crystal, symmetry, case, functional, remark, result
θ-aluminum oxide, -, "V_O–Ga_Al complex, in its lowest form at each charge", HSE06, the supercell may bias an open shell's anisotropy; its two charges lie on unlike sites or axes; a charge isn't stable at this strain; not checked against measurements, thermodynamic transition level ε(-1/-2) relative to the valence band maximum under +2% biaxial strain in the (001) plane 6.133 eV
HZO (HfZrO4), Pc, "Ti_Hf–La_Hf complex, an ordered alloy, in its lowest form at each charge", HSE06, the pair may not be bound; the supercell may bias an open shell's anisotropy; its two charges lie on unlike sites or axes; it may have changed its form; not checked against measurements, thermodynamic transition level ε(-2/-3) relative to the valence band maximum under +2% biaxial strain in the (001) plane 5.199 eV
4H-silicon carbide, P6_3mc, "Sc_Si–C_Si complex, in its lowest form at each charge", HSE06, its two charges lie on unlike sites or axes; a charge isn't stable at this strain; not checked against measurements, thermodynamic transition level ε(+1/0) relative to the valence band maximum under +2% biaxial strain in the (001) plane -0.180 eV